First-principles data

Task: estimate the r2SCAN result for Ru₂ZnO₆ (P321, No. 150).
Answer: net magnetic moment μ 0.00 μB/atom

Q: What does r2SCAN give for Gd2TeO6 (P212121) (remark: the magnetic order is undecided)?
A: The net magnetic moment μ is 0.00 μB/atom.

Q: What does r2SCAN give for Pd₃NaSi₂ (Imm2, No. 44)?
A: The net magnetic moment μ is 0.00 μB/atom.

Task: estimate the r2SCAN+rVV10 result for Sn₂Rb₂Te₃ (P2₁/c, No. 14).
Answer: net magnetic moment μ 0.00 μB/atom

Task: estimate the r2SCAN+rVV10 result for NbRhP (Pnma).
Answer: net magnetic moment μ 0.00 μB/atom

Task: estimate the r2SCAN+rVV10 result for ordered Mg₂In₂.₅Ga₀.₅ (P1̄, No. 2).
Answer: net magnetic moment μ 0.00 μB/atom

Task: estimate the r2SCAN result for CoTa₅ (C2/m, No. 12) (remark: the magnetic order is undecided).
Answer: net magnetic moment μ 0.00 μB/atom

Task: estimate the r2SCAN result for In₂Zr₅C₃ (R3̄m, No. 166).
Answer: net magnetic moment μ 0.00 μB/atom

Q: What does r2SCAN give for Ga₂₄PtB₇N₃₂ (P1, No. 1) (remark: the magnetic order is undecided)?
A: The net magnetic moment μ is 0.02 μB/atom.

Task: estimate the HSE06+D3 result for MgTeO4 (P21/c).
Answer: net magnetic moment μ 0.00 μB/atom

Task: estimate the r2SCAN+rVV10 result for Pb₃La₄ (I4̄3d, No. 220).
Answer: net magnetic moment μ 0.00 μB/atom

Q: What does r2SCAN+rVV10 give for GeS (R3m, No. 160)?
A: The net magnetic moment μ is 0.00 μB/atom.

Q: What does r2SCAN+rVV10 give for Cd5TeS4 (R3m)?
A: The net magnetic moment μ is 0.00 μB/atom.

Q: What does r2SCAN give for NaBa3O (Amm2) (remark: the magnetic order is undecided)?
A: The net magnetic moment μ is 0.13 μB/atom.

Task: estimate the r2SCAN result for HgBa₂O₃ (R3̄m, No. 166).
Answer: net magnetic moment μ 0.00 μB/atom

Task: estimate the r2SCAN result for Pd₃Mg₂Y₃ (Cmcm, No. 63).
Answer: net magnetic moment μ 0.00 μB/atom